Simulation summary

* Ga2Sn2Bi [I4/mmm], neutral native gallium interstitial, supercell size: 25 atoms: r²SCAN electronic density of states near the Fermi level (within about 0.4 eV) 0.442 states/eV per atom
* Cu2ZrSSeTe [C2/m], (001) surface, 7.0 Å film: HSE specific surface energy 0.31 J m⁻²
* europic fluoride (EuF3) [Pnma]: HSE net magnetic moment μ 1.50 μB/atom
* beta-silver aluminium oxide: HISS calculated largest eigenvalue gap in the neighborhood of the Fermi level 3.250 eV, calculated occupied-unoccupied gap 3.250 eV; vs lab value: band gap 2.95 eV (orthorhombic β)
* CaY2Te3 [P-3m1]: PBEsol+SOC electronic density of states near the Fermi level (within about 0.4 eV) 0.409 states/eV per atom
* CaCuPtO4 [Imma], neutral Cu vacancy, 28-atom cell: PBEsol+SOC (remark: doubtful: the moment doesn't fit the electron count, so bands are partly filled on this k-mesh) net spin magnetization integrated over the cell 1.361 Bohr magnetons, largest atomic spin magnetic moment 0.488 Bohr magnetons, largest magnitude of the atomic orbital moment μL 0.044 Bohr magnetons
* BaO2F [R3m], neutral vacancy on the oxygen sublattice (5-fold site), supercell size: 32 atoms: HSEsol (remark: doubtful: the cells may be in different spin or electronic states, so their differences needn't come from the stated change) electronic density of states near the Fermi level (within about 0.4 eV) 0.463 states/eV per atom
* V3Ru [Fm-3m], neutral Ru vacancy, 32-atom cell: r²SCAN electronic density of states near the Fermi level (within about 0.4 eV) 0.895 states/eV per atom
* Sb8Te3 [R-3m], niobium substitutional on antimony (site 2 of 4), 4.17% Nb-doped: HSE06+D3(BJ) electronic density of states near the Fermi level (within about 0.4 eV) 0.261 states/eV per atom
* Mo3Se3I [R-3], neutral selenium-on-iodine antisite, 28 atoms per supercell, pure elements as reference: r²SCAN E_form 0.23 eV
* Sc4P2SeS [C2/c]: HSEsol calculated band gap 0.00 eV
* ordered Cd0.2Zn0.8O [I4/mmm]: PET-OMAD-S (machine-learned potential) mean atomic volume 10.5 A^3/atom
* Ni2GaS3 (0 1 0) surface [Cc], thickness t = 16.2 Å: HSE electronic density of states near the Fermi level (within about 0.2 eV) 0.417 states/eV per atom
* CsYbI3 [Pnma], (001) surface, 8.3 Å film: HSE12 (remark: 4f levels left out) ionization potential 6.89 eV
* CdHg3ZnSe5 [Imm2]: Stillinger-Weber (force field) softest optical mode frequency at q = 0 (negative if unstable) 36.65 cm⁻¹
* Ti3AlC [C2/m], gold substitutional on aluminum, 1/7 substitution: HSE electronic density of states near the Fermi level (within about 0.4 eV) 0.438 states/eV per atom
* half-Heusler TaIrGe (1 1 0) surface, thickness t = 8.4 Å: r²SCAN specific surface energy 2.58 J m⁻²
* GaAl2P3 [Pm]: DFT-LDA calculated largest eigenvalue gap in the neighborhood of the Fermi level 1.462 eV, calculated occupied-unoccupied gap 1.462 eV
* A15 V3Ir [Pm-3n], Pt substituting for V, 1 in 24: r²SCAN energy of substitution 0.30 eV
* ScTiIrNi (1 1 0) surface [F-43m], thickness t = 6.6 Å: r²SCAN average distance from each atom to its closest neighbor 2.597 Å, distance between the top and bottom atomic planes of the slab 4.840 Å, separation of the closest pair of atoms 2.474 Å
* RhPdNiAl [F-43m], (110) surface, 6.3 Å film: GGA-PBEsol net magnetic moment μ 0.26 μB/atom
* ordered Mg0.5Hg0.5Se (1 1 0) surface [I-42d], thickness t = 8.5 Å: HSE average distance from each atom to its closest neighbor 2.550 Å, distance between the top and bottom atomic planes of the slab 6.952 Å, separation of the closest pair of atoms 2.512 Å
* Sc5In2Al [I4/mmm], (100) surface, 8.9 Å film: r2SCAN+D3(BJ)-ATM electronic density of states near the Fermi level (within about 0.2 eV) 1.292 states/eV per atom
* MnNi3Zn2 [P-3m1], palladium substitutional on nickel (next to 1 Mn and 7 Zn), 1/18 substitution: GGA-PBEsol lattice parameter a 4.035 Å, c 9.903 Å, mean distance between the dopant and its 8 nearest neighbours 2.544 Å, per-atom volume change ΔV/V0 1.237 %
* La3YSc2O6 [C2/m]: MACE-MPA-0 (machine-learned potential) mean atomic volume 20.3 A^3/atom
* Zr2VS4Te2 [Cm]: HSE06+D3(BJ) net magnetic moment μ 0.18 μB/atom
* HfRh6Sn [P4/mmm], Pb substituting for Sn, 1 in 4: r²SCAN electronic density of states near the Fermi level (within about 0.4 eV) 0.841 states/eV per atom
* Hf2TiTe6 [C2/m]: DFT-LDA calculated band gap 0.00 eV
* CdHgZnS3 (1 0 0) surface [P21], thickness t = 12.0 Å: HSE calculated smallest direct gap 2.358 eV
* PdAuSnBi (11-20) surface [P3m1], thickness t = 6.4 Å: GGA-PBEsol calculated band gap 0.00 eV
* Nb2WMo6 (1 0 0) surface [C2/m], thickness t = 12.1 Å: WC electronic density of states near the Fermi level (within about 0.2 eV) 0.689 states/eV per atom
* A15 Mo3Sn [Pm-3n], scandium substitutional on molybdenum, 1/24 substitution: HSE energy of substitution -0.77 eV